{"formula": "reaction Ru(dmbd)(CO)3* + O* → Ru(CH3C(CH)C(CH2)CH3)(CO)3* + OH* on Ru(10-15)", "case": "dmbd: 2,3-dimethylbutadiene", "xc": "harmonic transition-state theory on optB88-vdW//rev-vdW-DF2", "remark": "the same calculation in rev-vdW-DF2 missed its lab check on barriers; only an estimate, as no saddle converged", "log10 of the forward rate constant in s⁻¹ (200 °C, per site at unit coverages)": -0.5, "log10 of the forward rate constant in s⁻¹ (300 °C, per site at unit coverages)": 2.1, "log10 of the forward rate constant in s⁻¹ (400 °C, per site at unit coverages)": 3.9, "log10 of the backward rate constant in s⁻¹ (300 °C, per site at unit coverages)": -10.7}
{"formula": "180° wall between polar domains on the (11-20) plane of wurtzite Al0.917Ga0.083N", "case": "inversion domain boundary of armchair type, one random atomic arrangement on 240 sites, no configurational averaging", "xc": "LDA on r2SCAN+rVV10 geometries", "remark": "not checked against measurements", "wall energy [mJ/m²]": 316, "mean barrier for the wall to move one step, held flat [mJ/m²]": 304}
{"formula": "an isolated pair of neutral Si and Ti atoms", "case": "lowest electronic state found, relative to the separate atoms", "xc": "scalar-relativistic LDA", "remark": "not checked against measurements", "interaction energy (0.45 Å apart) [eV]": 915.8, "interaction energy (0.5 Å apart) [eV]": 679.1, "interaction energy (0.6 Å apart) [eV]": 403.4, "interaction energy (0.7 Å apart) [eV]": 260.0, "interaction energy (0.8 Å apart) [eV]": 172.3, "interaction energy (0.9 Å apart) [eV]": 109.0}
{"formula": "gas-phase formation of AlClF2 and SiCl3F from AlF3 and SiCl4 via ligand exchange", "xc": "transition-state theory with Eckart tunneling on ωB97M-V//ωB97X-D3(BJ)", "remark": "not checked against measurements", "log10 of the rate constant in cm³ molecule⁻¹ s⁻¹ (100 °C, high-pressure limit)": -15.1, "log10 of the rate constant in cm³ molecule⁻¹ s⁻¹ (200 °C, high-pressure limit)": -14.9, "log10 of the rate constant in cm³ molecule⁻¹ s⁻¹ (300 °C, high-pressure limit)": -14.7, "log10 of the rate constant in cm³ molecule⁻¹ s⁻¹ (400 °C, high-pressure limit)": -14.6}
{"formula": "gas-phase reaction HfF4(C2H4) → HfF4 + C2H4", "xc": "PBE0-D3(BJ)", "remark": "not checked against measurements", "bond dissociation enthalpy at 298 K [kJ/mol]": 29.4, "reaction entropy at 298 K and 1 bar [J/(mol K)]": 119}
{"formula": "α-quartz SiO2", "sg": "P3221", "case": "Fe on Si's site, in its lowest form at each charge", "xc": "HSE06", "remark": "the supercell may bias an open shell's anisotropy; not checked against measurements", "transition level above the valence band top at a hydrostatic volume change of -1.5% (0/-1) [eV]": 2.285, "transition level above the valence band top at a hydrostatic volume change of +1.5% (0/-1) [eV]": 2.234, "transition level above the valence band top at -2% biaxial strain in the (001) plane (0/-1) [eV]": 2.356, "transition level above the valence band top at +2% biaxial strain in the (001) plane (0/-1) [eV]": 2.143, "transition level above the valence band top at -1% strain under uniaxial stress along [100] in the most favourable orientation (0/-1) [eV]": 2.274, "transition level above the valence band top at +1% strain under uniaxial stress along [100] in the most favourable orientation (0/-1) [eV]": 2.219}
{"formula": "Al2Lu", "sg": "Fd-3m, cubic", "case": "Lu_Al", "xc": "RPBE + dilute-defect thermodynamics with r2SCAN vibrations", "remark": "not checked against measurements", "log10 of the equilibrium concentration per lattice site at 400 °C (stoichiometric crystal)": -9.8, "log10 of the equilibrium concentration per lattice site at 400 °C (0.2 at.% excess Al)": -16.9, "log10 of the equilibrium concentration per lattice site at 400 °C (0.2 at.% excess Lu)": -2.7}
{"formula": "p(2×2) asymmetric-dimer reconstruction of clean Si(100)", "case": "N atom (bonded to 2 C and Zr) of intact adsorbed ZrCp(NMe2)3, surface coverage 0.85 nm⁻²", "xc": "PBEsol ΔSCF on r2SCAN+rVV10 geometries", "remark": "not checked against measurements; partly dissociated, with a bond stretched by over 18%", "core-level N 1s binding-energy shift (relative to N bonded to 2 C and Zr in gaseous ZrCp(NMe2)3) [eV]": 0.20}
{"formula": "breakup of surface-bound Al(N(CH3)2)Cl into AlCl and N(CH3)2 adsorbates on aluminum-terminated gamma-TiAl(110)", "xc": "rev-vdW-DF2", "remark": "this method missed its lab check", "activation barrier from the adsorbed reactant [eV]": 0.91}
{"formula": "Sc3Ni4Ge4", "sg": "Immm, orthorhombic", "case": "r²SCAN geometry, a < b < c setting", "xc": "PBEsol", "product ρλ of resistivity and mean free path (constant mean free path, along a) [×10⁻¹⁶ Ω m²]": 16.2, "product ρλ of resistivity and mean free path (constant mean free path, along b) [×10⁻¹⁶ Ω m²]": 31.6, "product ρλ of resistivity and mean free path (constant mean free path, along c) [×10⁻¹⁶ Ω m²]": 21.3, "product ρλ of resistivity and mean free path (constant mean free path, from the conductivity's mean over directions) [×10⁻¹⁶ Ω m²]": 21.4}
{"formula": "beta-Si3N4", "sg": "P6_3/m, hexagonal", "case": "C_N–Al_Si, 0 charge state, on the 3-fold coordinated N site (N–Si = 1.73 Å)", "xc": "r2SCAN", "remark": "such values missed their lab check", "initial-state N 1s binding-energy shift from the perfect crystal (one atom 2.9 Å from the defect's centre) [eV]": -0.05, "initial-state N 1s binding-energy shift from the perfect crystal (one atom 3.1 Å from the defect's centre) [eV]": -0.12, "initial-state Si 2p binding-energy shift from the perfect crystal (one atom 3.4 Å from the defect's centre) [eV]": -0.28, "initial-state Si 2p binding-energy shift from the perfect crystal (mean over 2 atoms 3.5 Å from the defect's centre) [eV]": 0.47, "initial-state N 1s binding-energy shift from the perfect crystal (one atom 3.5 Å from the defect's centre) [eV]": -0.12, "initial-state Si 2p binding-energy shift from the perfect crystal (mean over 2 atoms 3.6 Å from the defect's centre) [eV]": -0.40}
{"formula": "bare Mo(110)", "case": "reaction [C6H17N2Si]* + Mo(NMe2)4 → NMe2* + [C6H17N2Si]Mo(NMe2)3* (Mo(NMe2)4 = tetrakis(dimethylamido)molybdenum) at a full inhibitor layer of bis(dimethylamino)dimethylsilane (bound by SiMe2(NMe2)2 → SiC6H17N2* + ½ H2; 2.0 per nm²), 1.54 nm² cell", "xc": "rev-vdW-DF2//r2SCAN+rVV10", "remark": "not checked against measurements; a structure isn't fully relaxed; from a constrained structure, not a true saddle; its electronic state is in doubt", "activation barrier (from the adsorbed state) [eV]": 3.80}
{"formula": "non-polar orthorhombic HfO2 (space group Pbcn)", "case": "epitaxial constraint: polar phase (001), biaxial strain +2%, orientation chosen by lowest energy for this phase", "xc": "r2SCAN+rVV10", "mean Bader charge of Hf [e]": 2.75, "mean Bader charge of O [e]": -1.38}
{"formula": "a free-standing (011) film of 8 cation layers cut from polar orthorhombic (Pca21) Hf0.5Zr0.5O2", "case": "polar axis c, Hf and Zr in alternate planes, with 1 × (O replaced by N on the positive face and H⁺ added on the negative face) per 37 Å² cell", "xc": "r2SCAN+rVV10", "remark": "not checked against measurements", "mean bond length in cation layer 1 (counted from the polarization's positive face) [Å]": 2.082, "mean bond length in cation layer 2 (counted from the polarization's positive face) [Å]": 2.158, "mean bond length in cation layer 3 (counted from the polarization's positive face) [Å]": 2.147, "mean bond length in cation layer 4 (counted from the polarization's positive face) [Å]": 2.138, "mean bond length in cation layer 5 (counted from the polarization's positive face) [Å]": 2.139, "mean bond length in cation layer 6 (counted from the polarization's positive face) [Å]": 2.137}
{"formula": "pristine am-InGaZnO4 surface", "case": "Zr atom (bonded to 3 N and 5 C, and to O of the surface) of intact adsorbed ZrCp(NMe2)3, surface coverage 0.86 nm⁻²", "xc": "r2SCAN ΔSCF on r2SCAN+rVV10 geometries", "remark": "its lab check passed, but had no case like this; one small patch, and a learned potential made the glass; its calibration, in a metal, may not carry over; at best metastable, as a reacted form is lower; less sure for a transition metal in a compound", "core-level Zr 3d5/2 binding energy (from the vacuum level of the adsorbate-free surface, calibrated to one measured line) [eV]": 186.84}
{"formula": "adsorbed H2S on amorphous Al2O3 at an OH coverage of 7.2 groups per nm²", "case": "adsorbed without dissociation, 0.90/nm²", "xc": "r2SCAN+rVV10", "remark": "one small patch, and a learned potential made the glass; the surface is metastable, as it has a lower form", "shortest hydrogen bond (S-H···O, from the adsorbate's H to the acceptor) [Å]": 1.97, "largest change in S-H bond length on adsorption [Å]": 0.022}
{"formula": "MgO", "case": "Ag_Mg, lowest-energy configuration for each charge state", "xc": "HSE06", "remark": "the supercell may bias an open shell's anisotropy; not checked against measurements", "transition level above the valence band top at a hydrostatic volume change of -1.5% (+1/0) [eV]": 1.676, "transition level above the valence band top at a hydrostatic volume change of +1.5% (+1/0) [eV]": 1.615, "transition level above the valence band top at -2% biaxial strain in the (001) plane in the most favourable orientation (+1/0) [eV]": 1.487, "transition level above the valence band top at +2% biaxial strain in the (001) plane in the most favourable orientation (+1/0) [eV]": 1.453, "transition level above the valence band top at -1% strain under uniaxial stress along [110] in the most favourable orientation (+1/0) [eV]": 1.588, "transition level above the valence band top at +1% strain under uniaxial stress along [110] in the most favourable orientation (+1/0) [eV]": 1.564}
{"formula": "TiI* → Ti* + I* on Al-terminated Al3Ti(110)", "xc": "r2SCAN+rVV10//rev-vdW-DF2", "remark": "the same calculation in rev-vdW-DF2 missed its lab check", "activation barrier from the adsorbed reactant [eV]": 0.98}
{"formula": "6-atom Mn nucleus on a Cu(111) substrate", "case": "lowest-energy isomer identified, without surface reaction", "xc": "r2SCAN+rVV10", "remark": "this method missed its lab check", "binding energy per atom against isolated adatoms (positive if bound) [eV]": 0.25, "energy to detach one atom as an isolated adatom [eV]": 0.45, "binding energy per atom against free atoms (positive if bound) [eV]": 2.95, "energy to split into adsorbed clusters of 4 and 2 atoms [eV]": 0.86, "energy to split into adsorbed clusters of 3 and 3 atoms [eV]": 0.77}
{"formula": "Si0.5Ge0.5(100)-(2×1), with one H on each dimer atom", "case": "band of the rock of CH3 bonded to N (the 3rd highest in wavenumber of 3 such; 6 modes per cell) at the reacting site after the step Si-H* + Hf(NMe2)4 → Si-Hf(NMe2)3* + HNMe2, 1.2 nm² cell", "xc": "PBEsol", "remark": "one random arrangement of the alloy; the product may have lower forms", "harmonic wavenumber (intensity-weighted mean) [cm-1]": 1038}
{"formula": "GaN(0001) with 0.75 ML NH2 and 0.25 ML NH3 on the top-layer Ga atoms", "case": "band of the Ga-N stretch of NH2 bonded to Ga (mixed with the torsion of NH2 bonded to Ga; motion of the slab's own bonds; 10 modes per cell), computational cell 1.0 nm² in area", "xc": "r2SCAN+rVV10", "remark": "the slab has an unscreened polarization field", "mean length of the stretching bonds [Å]": 1.920, "Cartesian force constant between the bond's two atoms (along the bond) [eV/Å²]": 11.2, "share of the named motion in the band [%]": 68}
{"formula": "clean C54-TiSi2(001)", "case": "surface Si atom (bonded to Si and 4 Ti, and to Hf of the adsorbate; 0.2 Å above the adsorbate-free surface's top heavy atom) beside intact adsorbed HfCp(NMe2)3, surface coverage 0.64 nm⁻²", "xc": "PBEsol ΔSCF on r2SCAN+rVV10 geometries", "remark": "its lab check passed, but had no case like this; the thin slab distorts; the surface is metastable, as it has a lower form; partly dissociated, with a bond stretched by over 18%", "core-level Si 2p3/2 binding energy (from the Fermi level, calibrated to one measured line) [eV]": 99.16, "core-level Si 2p3/2 binding-energy shift (relative to the substrate's own line) [eV]": 0.00}
{"formula": "Zr2Si", "sg": "I4/mcm, tetragonal", "case": "Si_i", "xc": "PBEsol + transition-state theory with r2SCAN vibrations", "remark": "the same calculation in r2SCAN missed its lab check on diffusion in compounds; a lower path may exist", "log10 of the defect's own diffusion coefficient in cm²/s at 300 °C (in the basal plane)": -14.0}
{"formula": "reaction TiCp(NH)Cl3* → TiCp(NH)Cl2* + Cl* on N/Ti-terminated TiN(100)", "xc": "RPBE//rev-vdW-DF2", "remark": "this method puts whole depositions too far uphill", "reaction energy (each species adsorbed separately) [eV]": -0.27}